Computed values

monoclinic HfO2 in P21/c, Sn on Hf's site next to interstitial N, charge +2, spin 1/2, about C1 symmetry, nucleus: O with 4 Hf at 2.08 to 2.25 Å, 2.41 Å from the atom with the most spin; HSE06; Fermi contact hyperfine coupling a_iso of ¹⁷O: -11.8 MHz; A_dip(¹⁷O) (A∥ = A_iso + 2A_dip): -3.38 MHz; oxygen-17 quadrupole coupling constant (QCC): -1.16 MHz; η_EFG: 0.55; integrated spin magnetization in the atom's Voronoi volume: 0.018 electrons; s-projected spin magnetization within the atom's PAW sphere: 0.001 electrons
α-aluminium oxide, (C_Al–Zn_Al) defect complex, charge +2, spin 1, about C1 symmetry, nucleus: O with 3 Al at 1.79 to 1.88 Å, 2.51 Å from the atom with the most spin; HSE06; Fermi contact hyperfine coupling a_iso of ¹⁷O: -8.72 MHz; A_dip(¹⁷O) (A∥ = A_iso + 2A_dip): -5.24 MHz; oxygen-17 quadrupole coupling constant (QCC): 3.80 MHz; η_EFG: 0.21; integrated spin magnetization in the atom's Voronoi volume: 0.068 electrons; s-projected spin magnetization within the atom's PAW sphere: 0.003 electrons